Computed values

r2SCAN gives a Zn atom (with a share of the trapped electrons; neighbours O at 1.91 and 1.97 Å; nearest metal Ga at 2.49 Å; 1.5 Å from the defect) at an O vacancy (charge 0; the missing O was bonded to 2 In, 1 Ga and 1 Zn; nearest metals Zn at 1.5 Å, Ga at 1.6 Å, In at 2.7 Å, In at 2.7 Å and Zn at 3.2 Å) in a-In–Ga–Zn–O with cation ratio In:Ga:Zn = 2:1:2 (remark: not checked against measurements; a learned potential made the glass; with the core hole its sign may differ) a Zn 1s binding energy shift in the initial-state approximation, relative to the Zn mean in the pristine film of 0.90 eV and a Zn 1s BE shift (initial state only, same atom, defective minus pristine) of 1.11 eV.
optB88-vdW//rev-vdW-DF2 gives cyclo[CCHCHCHCHCH] adsorbed on Ru/Si-terminated CsCl-type RuSi(110) precovered with 12.3 Si per nm² (0.97 nm² cell) (remark: the same calculation in rev-vdW-DF2 missed its lab check on clean surfaces; the surface itself rearranges) a formation energy referenced to gas-phase CH4 and H2 of 6.06 eV and an adsorption energy penalty vs. the clean surface (positive = weaker binding) of -0.10 eV.
DD-PBE0 on HSE06 geometries predicts that Pd on Si's site in β-Si3N4 [P63/m] (charge -1, spin 3/2, about Cs symmetry, nucleus: N with 3 Si at 1.75 Å, 2.94 Å from the atom with the most spin) (remark: the ground state is unsure) has an isotropic ¹⁴N hfcc of 2.06 MHz, a dipolar hyperfine coupling T of ¹⁴N (A∥ = A_iso + 2T) of 0.78 MHz, a CQ(¹⁴N) of -2.16 MHz and a ∫(ρ↑ − ρ↓) dV over the atom's Voronoi cell of 0.039 electrons.
HSE06 at r²SCAN's lattice predicts that the Ge_Y-Si_Y complex in cubic yttrium sesquioxide [Ia-3] (charge state -2, C1 symmetry) has an average distance between the defect Si atom and 3 neighboring O atoms of 1.675 Å.